First-principles data

When a Zn atom (bonded to 4 O; 2.35 Å from the defect) at an O vacancy holding two H (charge +2; as one H on metal and a hydroxyl; the missing O was bonded to 4 Zn; nearest metals Zn at 1.9 Å, Zn at 2.0 Å, Zn at 2.2 Å, Zn at 2.4 Å and Zn at 2.7 Å) in a-InZnO (In:Zn = 1:5) is calculated with r2SCAN meta-GGA (remark: such values missed their lab check; a learned potential made the glass; the sign means little, as η is near 1), the quadrupole coupling C_Q of ⁶⁷Zn is 28.5 MHz and the field-gradient asymmetry η is 0.93.
We ran HSE06 on r2SCAN geometries on a Zn atom (bonded to 4 O; 3.39 Å from the defect) at an O vacancy with one H 3.5 Å away (charge -1; as H on metal; the missing O was bonded to 3 In and 1 Zn; the metals nearest to the vacant site are Zn at 1.5 Å, Zn at 1.7 Å, Zn at 1.8 Å, Zn at 2.4 Å and Zn at 3.2 Å) in a-InGaZnO$_4$ (remark: such values missed their lab check; a learned potential made the glass; metals trap two of the electrons, and in HSE06 such forms are almost never as stable as charge +1; includes a lasting rearrangement of the glass) and found that its quadrupole coupling C_Q of ⁶⁷Zn is -20.2 MHz.
We ran r2SCAN meta-GGA on a Zn atom (bonded to 4 O; 3.16 Å from the defect) at an O vacancy (charge 0; the missing O was bonded to 5 Zn; nearest metals Zn at 1.9 Å, Zn at 2.0 Å, Zn at 2.1 Å, Zn at 2.4 Å and Zn at 2.6 Å) in a-GaZnO (Ga:Zn = 1:5) (remark: such values missed their lab check; a learned potential made the glass) and found that its quadrupole coupling C_Q of ⁶⁷Zn is 34.9 MHz and its field-gradient asymmetry η is 0.17.
When a Zn atom (bonded to 6 O at 1.91 to 2.27 Å) in amorphous In-Ga-Zn oxide (In:Ga:Zn = 2:1:3) (defect-free, quenched sample 3) is calculated with r2SCAN with semicore states (remark: such values missed their lab check; a learned potential made the glass), the quadrupole coupling C_Q of ⁶⁷Zn is -25.3 MHz.
We ran HSE06 on r2SCAN geometries on a Zn atom (bonded to 4 O; 3.43 Å from the defect) at an O vacancy holding one H (charge +1; as H on metal; the missing O was bonded to 3 In; nearest metals In at 2.1 Å, In at 2.3 Å, In at 2.5 Å, In at 3.1 Å and In at 3.2 Å) in amorphous In-Ga-Zn-O (In:Ga:Zn = 4:1:1) (remark: such values missed their lab check; a learned potential made the glass) and found that its quadrupole coupling C_Q of ⁶⁷Zn is -27.5 MHz.
We ran LAK on r2SCAN geometries on a Zn atom (bonded to 4 O and 1 H; to 4 O without the defect; 1.87 Å from the defect) at an O vacancy with one H 2.4 Å away (charge -1; as H on metal; the missing O was bonded to 2 In and 2 Zn; the metals nearest to the vacant site are In at 1.8 Å, Zn at 2.2 Å, In at 2.4 Å, Zn at 2.4 Å and Zn at 3.5 Å) in a-InZnO (In:Zn = 1:2) (remark: such values missed their lab check; a learned potential made the glass; it may ionize in a larger cell; metals trap two of the electrons, and in HSE06 such forms are almost never as stable as charge +1) and found that its quadrupole coupling C_Q of ⁶⁷Zn is -18.2 MHz.
We ran r2SCAN meta-GGA on a Zn atom (bonded to 5 O; 3.15 Å from the defect) at an O vacancy holding one H (charge -1; as H on metal; the missing O was bonded to 3 In and 1 Zn; nearest metals In at 2.0 Å, In at 2.0 Å, Zn at 2.3 Å, In at 2.7 Å and Zn at 3.2 Å) in amorphous In-Ga-Zn-O (In:Ga:Zn = 4:2:3) (remark: such values missed their lab check; a learned potential made the glass; it may ionize in a larger cell; metals trap two of the electrons, and in HSE06 such forms are almost never as stable as charge +1; the sign means little, as η is near 1) and found that its quadrupole coupling C_Q of ⁶⁷Zn is 13.9 MHz and its field-gradient asymmetry η is 0.96.
We ran r2SCAN meta-GGA on a Zn atom (bonded to 4 O; 3.67 Å from the defect) at interstitial H (charge -1; as H on metal; nearest metals Ga at 1.6 Å, Zn at 1.9 Å, Ga at 3.0 Å, Ga at 3.2 Å and Ga at 3.2 Å) in a-GaZnO (Ga:Zn = 5:1) (remark: such values missed their lab check; a learned potential made the glass; usually not the lowest form at this charge) and found that its quadrupole coupling C_Q of ⁶⁷Zn is 33.8 MHz and its field-gradient asymmetry η is 0.68.
When a Zn atom (bonded to 4 O; 3.86 Å from the defect) at interstitial H (charge +1; as a hydroxyl; nearest metals Zn at 2.4 Å, Ga at 2.4 Å, In at 2.4 Å, In at 2.5 Å and Zn at 2.6 Å) in amorphous In-Ga-Zn-O (In:Ga:Zn = 5:1:3) is calculated with HSE06 on r2SCAN geometries (remark: such values missed their lab check; a learned potential made the glass; the sign means little, as η is near 1), the quadrupole coupling C_Q of ⁶⁷Zn is -22.3 MHz.
When a Zn atom (bonded to 4 O; 3.58 Å from the defect) at interstitial H (charge +1; as a hydroxyl; nearest metals Zn at 2.4 Å, Zn at 2.6 Å, Zn at 2.8 Å, Ga at 2.9 Å and In at 3.0 Å) in amorphous In-Ga-Zn-O (In:Ga:Zn = 1:1:2) is calculated with LAK on r2SCAN geometries (remark: such values missed their lab check; a learned potential made the glass; includes a lasting rearrangement of the glass), the quadrupole coupling C_Q of ⁶⁷Zn is 27.4 MHz.
When a Zn atom (bonded to 5 O; 3.85 Å from the defect) at interstitial H (charge -1; as H on metal; nearest metals Zn at 1.6 Å, In at 1.9 Å, In at 2.8 Å, Ga at 3.1 Å and In at 3.4 Å) in amorphous In-Ga-Zn-O (In:Ga:Zn = 3:2:1) is calculated with LAK on r2SCAN geometries (remark: such values missed their lab check; a learned potential made the glass; usually not the lowest form at this charge; includes a lasting rearrangement of the glass), the quadrupole coupling C_Q of ⁶⁷Zn is -11.7 MHz.
We ran LAK on r2SCAN geometries on a Zn atom (bonded to 4 O; 3.53 Å from the defect) at an O vacancy holding one H (charge -1; as H on metal; the missing O was bonded to 1 In, 1 Ga and 1 Zn; nearest metals Ga at 1.5 Å, Zn at 1.9 Å, In at 2.0 Å, Zn at 3.4 Å and Zn at 3.7 Å) in amorphous In-Ga-Zn-O (In:Ga:Zn = 2:1:2) (remark: such values missed their lab check; a learned potential made the glass; it may ionize in a larger cell; metals trap two of the electrons, and in HSE06 such forms are almost never as stable as charge +1) and found that its quadrupole coupling C_Q of ⁶⁷Zn is 21.4 MHz.